Calculated properties

amorphous Ga-Zn oxide (Ga:Zn = 2:1), Ga atom (bonded to 4 O at 1.81 to 1.86 Å), defect-free, quenched sample 7 | HSE06 on r²SCAN geometries (remark: such values missed their lab check; a learned potential made the glass; the sign means little, as η is near 1) | NQCC C_Q for Ga-71: -11.0 MHz
amorphous InGaO_x (In/Ga = 1/5), Ga atom (with a share of the trapped electrons; neighbours O at 1.89, 1.89 and 1.92 Å; nearest metal Ga at 2.45 Å; 2.78 Å from the defect) at interstitial H (charge -1; as a hydroxyl; nearest metals Ga at 2.3 Å, Ga at 2.8 Å, Ga at 2.8 Å, Ga at 2.8 Å and Ga at 3.2 Å) | LAK on r²SCAN geometries (remark: such values missed their lab check; a learned potential made the glass; the structure isn't a minimum in HSE06; metals trap two of the electrons, and in HSE06 such forms are almost never as stable as charge +1) | NQCC C_Q for Ga-71: -26.2 MHz | η (EFG): 0.27
In-Ga-Zn oxide (amorphous, 1:4:1 metal atomic ratio), Ga atom (bonded to 5 O; 3.38 Å from the defect) at an O vacancy holding two H (charge +2; as one H on metal and a hydroxyl; the missing O was bonded to 1 In, 1 Ga and 2 Zn; nearest metals Zn at 1.9 Å, Zn at 2.0 Å, Ga at 2.2 Å, In at 2.4 Å and Ga at 3.5 Å) | HSE06 on r²SCAN geometries (remark: such values missed their lab check; a learned potential made the glass; the structure isn't a minimum in HSE06) | NQCC C_Q for Ga-71: -15.7 MHz
amorphous form of Ga2O3, Ga atom (bonded to 5 O at 1.87 to 2.34 Å), quenched, defect-free, sample ID 5 | HSE06 on r²SCAN geometries (remark: such values missed their lab check; a learned potential made the glass) | NQCC C_Q for Ga-71: 14.4 MHz
amorphous InGaO_x (In/Ga = 1/2), Ga atom (bonded to 4 O; 3.58 Å from the defect) at an O vacancy with one H 4.3 Å away (charge +1; as H on metal; the missing O was bonded to 1 In and 2 Ga; the metals nearest to the vacant site are Ga at 1.9 Å, In at 2.0 Å, Ga at 2.3 Å, In at 2.9 Å and Ga at 3.5 Å) | DFT (r2SCAN) (remark: such values missed their lab check; a learned potential made the glass) | NQCC C_Q for Ga-71: -19.8 MHz | η (EFG): 0.69